{"formula": "trigonal Al5N6Sc", "sg": "P3m1, No. 156", "xc": "r²SCAN", "cell length a [angstrom]": 3.163, "unit-cell edge length c [angstrom]": 15.27, "mass density [g/cc]": 3.310, "avg. NN distance rNN [angstrom]": 1.907}
{"formula": "ZrFe2Ga", "sg": "Fm-3m", "case": "on the lattice of TiFe2Ga", "xc": "r²SCAN", "remark": "doubtful: a control may not isolate what it is meant to, or may not be quite as described", "lowest zone-center optical phonon frequency (negative if imaginary) [cm^-1]": 225.5}
{"formula": "orthorhombic CNNbW", "sg": "Amm2, No. 38", "xc": "r²SCAN", "formation energy from the elements [eV per atom]": -0.68}
{"formula": "tetragonal CdGeK2Se4", "sg": "I-4, No. 82", "xc": "SevenNet-0+D3(BJ) (machine-learned potential)", "volume per atom [Å³ per atom]": 29.3}
{"formula": "hexagonal CsRbSc2Se4", "sg": "P-6m2, No. 187", "case": "lattice fixed to that of RbCsSc2S4", "xc": "MN12-SX", "computed lowest direct bandgap [eV]": 2.845}
{"formula": "Nb2WSi6", "sg": "C222", "case": "on the lattice of V2WSi6", "xc": "WC", "density of states within about 0.2 eV of the Fermi energy [states/eV per atom]": 0.326}
{"formula": "TaGaP", "sg": "P4/nmm", "xc": "r²SCAN", "mass density [g/cc]": 9.839, "avg. NN distance rNN [angstrom]": 2.551, "cell length a [angstrom]": 3.464, "unit-cell edge length c [angstrom]": 7.923, "average Ga-site bond length (8 nearest neighbors) [angstrom]": 2.627}
{"formula": "monoclinic dicopper tin trisulfide", "case": "+1% uniaxial deformation along [001], cell otherwise fixed", "xc": "PBEsol", "lowest zone-center optical phonon frequency (negative if imaginary) [cm^-1]": 57.16}
{"formula": "hexagonal Sb2Te", "case": "biaxial ε∥ = +2%, (0001) plane", "xc": "rVV10", "lowest zone-center optical phonon frequency (negative if imaginary) [cm^-1]": 25.76}
{"formula": "orthorhombic Mg6N6NbTa", "sg": "Amm2, No. 38", "xc": "PBEsol", "average nearest-neighbor distance around Nb (CN = 3) [angstrom]": 1.927}
{"formula": "monoclinic indium orthoniobate (InNbO4)", "sg": "P2/c, No. 13", "xc": "HSE12s+SOC", "computed Eg [eV]": 5.24}
{"formula": "orthorhombic HfO8TiZr2", "sg": "Cmmm, No. 65", "xc": "PBEsol", "volume per atom [Å³ per atom]": 12.0}